Computed values

At the r2SCAN level, tetragonal intermetallic Sr6MgAl [#139] shows a number of 3p electrons per aluminum atom in filled states of 3.5 and an aluminum 3p band centre (filled states only, Fermi level at zero) of -0.97 eV.

According to r2SCAN+rVV10, C6H6CdN4O4 [P-1] has a number of 4d electrons per cadmium atom in filled states of 9.9, an occupied Cd 4d band center relative to the valence band maximum of -6.37 eV, a number of 2p electrons per carbon atom in filled states of 2.7, an occupied C 2p band center relative to the valence band maximum of -5.45 eV, a number of 2p electrons per oxygen atom in filled states of 4.8 and an occupied O 2p band center relative to the valence band maximum of -3.49 eV.

At the r2SCAN level, rhombohedral intermetallic CaNi2CuGa4 [#166] shows a number of 3d electrons per nickel atom in filled states of 8.9, a nickel 3d band centre (filled states only, Fermi level at zero) of -1.98 eV, a number of 3d electrons per copper atom in filled states of 9.7, a copper 3d band centre (filled states only, Fermi level at zero) of -3.89 eV, a number of 4s electrons per gallium atom in filled states of 1.2 and a gallium 4s band centre (filled states only, Fermi level at zero) of -6.67 eV.

According to r2SCAN, tetragonal yttrium nickel gallium silicide (Y2Ni4GaSi3) [#115] has a number of 4d electrons per yttrium atom in filled states of 2.2, an yttrium 4d band centre (filled states only, Fermi level at zero) of -2.82 eV, a number of 3d electrons per nickel atom in filled states of 8.9, a nickel 3d band centre (filled states only, Fermi level at zero) of -2.28 eV, a number of 4s electrons per gallium atom in filled states of 1.1 and a gallium 4s band centre (filled states only, Fermi level at zero) of -7.10 eV.

At the r2SCAN+rVV10 level, Cu(O2)F2 [C2/m] shows a number of 3d electrons per copper atom in filled states of 9.1, an occupied Cu 3d band center relative to the valence band maximum of -2.17 eV, a number of 2p electrons per oxygen atom in filled states of 3.7, an occupied O 2p band center relative to the valence band maximum of -4.69 eV, a number of 2p electrons per fluorine atom in filled states of 5.7 and an occupied F 2p band center relative to the valence band maximum of -4.45 eV.

According to r2SCAN, Ag4Zn [C2/m] has a number of 4d electrons per silver atom in filled states of 9.9, a silver 4d band centre (filled states only, Fermi level at zero) of -4.94 eV, a number of 3d electrons per zinc atom in filled states of 10 and a zinc 3d band centre (filled states only, Fermi level at zero) of -7.71 eV.

At the r2SCAN level, Sr3Pd2Pt2Ga4 [P-3m1] shows a number of 4d electrons per palladium atom in filled states of 9.4, a palladium 4d band centre (filled states only, Fermi level at zero) of -3.31 eV, a number of 5d electrons per platinum atom in filled states of 9.2, a platinum 5d band centre (filled states only, Fermi level at zero) of -3.32 eV, a number of 4s electrons per gallium atom in filled states of 1.5 and a gallium 4s band centre (filled states only, Fermi level at zero) of -6.33 eV.

At the r2SCAN level, orthorhombic intermetallic V2FeRh3 [#65] shows a number of 3d electrons per vanadium atom in filled states of 3.8, a vanadium 3d band centre (filled states only, Fermi level at zero) of -2.29 eV, a number of 3d electrons per iron atom in filled states of 6.5, an iron 3d band centre (filled states only, Fermi level at zero) of -3.22 eV, a number of 4d electrons per rhodium atom in filled states of 8.3 and a rhodium 4d band centre (filled states only, Fermi level at zero) of -3.19 eV.

According to r2SCAN+rVV10, orthorhombic thallium silver niobium sulfide (Tl2AgNbS4) [#70] has a number of 3p electrons per sulfur atom in filled states of 4.5 and an occupied S 3p band center relative to the valence band maximum of -2.15 eV.

According to r2SCAN, MgIrPdIn [F-43m] has a number of 5d electrons per iridium atom in filled states of 8.4, an iridium 5d band centre (filled states only, Fermi level at zero) of -2.38 eV, a number of 4d electrons per palladium atom in filled states of 9.4, a palladium 4d band centre (filled states only, Fermi level at zero) of -3.40 eV, a number of 5s electrons per indium atom in filled states of 1.2 and an indium 5s band centre (filled states only, Fermi level at zero) of -6.74 eV.

According to r2SCAN, monoclinic intermetallic La2IrPt [#11] has a number of 5d electrons per lanthanum atom in filled states of 2.1, a lanthanum 5d band centre (filled states only, Fermi level at zero) of -2.72 eV, a number of 4f electrons per lanthanum atom in filled states of 0.2, a lanthanum 4f band centre (filled states only, Fermi level at zero) of -2.13 eV, a number of 5d electrons per iridium atom in filled states of 8.1 and an iridium 5d band centre (filled states only, Fermi level at zero) of -2.22 eV.

According to r2SCAN+U, tetragonal cobalt gallium aluminum oxide (CoGaAlO4) [#91] has a number of 3p electrons per aluminum atom in filled states of 0.7, an occupied Al 3p band center relative to the valence band maximum of -4.58 eV, a number of 2p electrons per oxygen atom in filled states of 5.1 and an occupied O 2p band center relative to the valence band maximum of -3.57 eV.